Formula & Symmetry & Theory & Remark & Highest zone-center phonon frequency [cm-1] \\
\hline
ordered SnS1.5Se0.5 & P3m1, #156 & PBE+D3(BJ) & without LO-TO splitting & 335 \\
Zr2VCN2 & P-3m1, #164 & PET-OMat-S (machine-learned potential) & without LO-TO splitting & 599 \\